ZrSeS (P-3m1): calculated and measured properties

Band gap
- experiment: 1.46 eV (single crystal, n-type, approximate)
- calculated, r²SCAN+rVV10: 0.54 eV
- calculated, rVV10: 0.57 eV
- calculated, r2SCAN: 0.62 eV
- calculated, HSE06: 0.97 eV
- calculated, LDA: 0.19 eV
- calculated, optB88-vdW: 0.57 eV
- calculated, HSEsol: 0.61 eV
- calculated, PBE: 0.00 eV
- calculated, PBE+D3(BJ): 0.00 eV
- calculated, r²SCAN+D3(BJ): 0.55 eV
- calculated, rSCAN: 0.31 eV
- calculated, rev-vdW-DF2: 0.46 eV
- calculated, revPBE: 0.00 eV
- calculated, HSE06+D3(BJ): 1.00 eV